a mean-field microkinetic model on rev-vdW-DF2 (worse than guessing on published processes) run on thermal ALD of Ni on Ni(111) from NiCp2, then H2, doses: 10 Pa for 2 s then 100 Pa for 10 s, with 5 s purges (remark: this model missed its lab check; the model has no sink for the precursor's carbon, so any that stays limits growth; self-limited growth, with solid C favoured; not yet steady) finished: net Ni growth per cycle at 100 °C = 0.16 atoms/nm²